First-principles data

r²SCAN+rVV10 predicts that the pristine monoclinic ZrO2(-111) slab after swapping 6.8 O atoms per nm² for 2 F atoms each (surface unit cell of 1.33 nm²) has a no. of broken back bonds (whole cell) of 0.0. transition-state theory on ωB97M-V//r²SCAN+rVV10 gives the reaction O-H* + O-MoOCl3* → (O)2MoOCl2* + HCl (later ligand exchange; following O-H* + MoOCl4 → O-MoOCl3* + HCl; the grafted Mo is bonded to one O and one OH of the surface) on a-SiO2 with 4.1 OH/nm² (surface cell area 1.45 nm²) (remark: r2SCAN+rVV10 missed its lab check on barriers; one patch of a glass that a learned potential made) a log10(k/s⁻¹) at 100 °C of -2.8, a log10(k/s⁻¹) at 200 °C of 0.4, a log10(k/s⁻¹) at 300 °C of 2.5 and a log10(k/s⁻¹) at 400 °C of 4.0. transition-state theory on HSE06-D3(BJ)//r²SCAN+rVV10 predicts that the reaction [C2H3O2]* + WF6 → F* + [C2H3O2]WF5 at a full inhibitor layer of acetic acid (bound by AcOH + NH2* → C2H3O2* + NH3; 4.3 per nm²) on amorphous Si3N4 surface with 4.3 NH2 nm⁻² and 4.3 NH nm⁻² (1.16 nm² slab cell, gas phase at 10 Pa) (remark: not checked against measurements; a higher saddle may lie on the way; from a constrained structure, not a true saddle; its edge-sharing tetrahedra may be unusually reactive; one patch of a glass that a learned potential made; the by-product is still bonded; the slab has a lower form; with estimated vibrations) has a log10(r_net / s⁻¹) per site at 250 °C, competing reactions neglected of -10.7, a log10(r_net / s⁻¹) per site at 400 °C, competing reactions neglected of -8.4 and a log10(r_net / s⁻¹) per site at 550 °C, competing reactions neglected of -6.9. r²SCAN+rVV10 gives one N atom on free-standing pristine graphene (at the transition state for passing through) (remark: bonds of the sheet break open; the spin state depends on the k-mesh) a net magnetic moment of 1 Bohr magnetons. r²SCAN + Boltzmann transport with a constant mean free path predicts that LiRhGa2 (Fm-3m, no. 225) (relaxed using the r2SCAN functional) (remark: this method missed its lab check) has a Hall carrier concentration nH at 295 K (from the magnitude of the mean RH) of 11.0 ×10²² cm⁻³ and a Hall mobility at 295 K divided by the mean free path in nm of 0.694 cm2/V·s. r²SCAN+rVV10 with HSE06 band edges predicts that a Co_In center in cubic indium phosphide (F-43m, no. 216) (chemical potentials referenced to the elemental phases) (remark: not checked against measurements) has a formation energy (EF = Eg/2) of 1.36 eV and a most stable charge state with the Fermi level at midgap of -1 e. B2GP-PLYP-D3(BJ)//ωB97X-D3(BJ) gives gaseous Sn(NEtMe)3 (name: tris(ethylmethylamido)tin) (remark: not checked against measurements; the ion is at best metastable) an IP_ad of 6.00 eV. RPBE//rev-vdW-DF2 gives the H-transfer step from adsorbed CH3C(O)O to the Mo(321) surface, CH3C(O)O* → CH2C(O)O* + H* (remark: not checked against measurements) a surface reaction energy ΔE, each adsorbate in its own cell of 0.30 eV. PBEsol gives a 4-atom Sb cluster on bare monoclinic HfO2(-111) (lowest form found, unreacted with the surface) (remark: the same calculation in r2SCAN+rVV10 missed its lab check) an Eb = [n E_adatom/slab − E_cluster/slab − (n − 1) E_slab]/n of 1.50 eV, an E_detach (one atom to an isolated adatom) of 2.00 eV, a cohesive energy per atom of the adsorbed cluster, including its bonding to the surface, vs. free atoms (positive = bound) of 2.77 eV and an energy required to break up into separate 2- and 2-atom clusters on the surface of 1.79 eV. optB88-vdW//rev-vdW-DF2 gives the reaction Ir(CH2CHCH2)3(g) + Al(CH3)3(g) → IrAl(s) + 6 C2H4(g) (remark: this method missed its lab check, putting depositions too far uphill) an electronic reaction energy ΔEr of -0.52 eV, a thermodynamic driving force as ΔG of reaction at 200 °C, each gas at 1 bar of -3.42 eV, a thermodynamic driving force as ΔG of reaction at 300 °C, each gas at 1 bar of -3.99 eV and a thermodynamic driving force as ΔG of reaction at 400 °C, each gas at 1 bar of -4.55 eV. r²SCAN+rVV10 gives the reaction MoOCl4 → MoOCl3* + Cl* at a full inhibitor layer of (dimethylamino)trimethylsilane (bound by SiMe3(NMe2) → SiC5H14N* + ½ H2; 2.0 per nm²) on bare W(110) (1.48 nm² cell) (remark: not checked against measurements; other bonds change too; the inhibitors move aside, over an unknown barrier) a ΔEr for forming the adsorbed products from the non-interacting reactants of -4.85 eV. r²SCAN+rVV10 predicts that MgCp2 adsorbed on Si(111), with one H on each top Si atom (coverage 0.87 per nm², intact) (remark: not checked against measurements) has an adsorbate binding energy Eb (more negative = stronger binding) of -0.35 eV. PBEsol on r²SCAN+rVV10 geometries gives a freestanding (100)-oriented rutile TiO2 (P42/mnm) film 10 cation layers thick (bare surfaces) (remark: not checked against measurements; these methods wrongly put other TiO2 phases below rutile) a total energy minus that of the bulk rutile (P42/mnm) phase of 138.0 meV per cation. PBEsol gives wurtzite ZnO with Ga on 4.17% of the cation sites and compensating vacancies on 2.08% of the cation sites (stress-free, one quasi-random Zn45Ga2O48 cell) (remark: not checked against measurements) an ε11^S (static, ⊥ c) of 9.97 and a static dielectric tensor component ε33 at fixed strain of 11.45. r²SCAN+rVV10 gives the reaction P=O + NH3 → P(NH2)-OH of one molecule with one P=O bond in P-doped silica glass (PSG, atomic P/Si = 1/8, Si32P4O74 supercell) (at one 1.45 Å bond picked for a low transition state and for a low product, with the attacked P bonded to 4 O, and the double bond's O to 1 P, before the molecule comes) (remark: the glass is a bond-switching model) a net atomic charge on the attacked P (Bader) of 3.76 e and a net Bader charge on the double-bond oxygen of -1.44 e. r²SCAN+rVV10 gives a free-standing (101) film of 8 cation layers cut from polar orthorhombic (Pca21) Hf0.5Zr0.5O2 (polar axis c, Hf and Zr in alternate planes, with 2 H2O taken up on each face and 1 × (H⁺ taken off on the positive face and H⁺ added on the negative face) per 37 Å² cell) (remark: not checked against measurements) an effective coordination number (ECN) in cation layer 7, counting from the positively polarised face of 6.9 and an effective coordination number (ECN) in cation layer 8, counting from the positively polarised face of 6.3.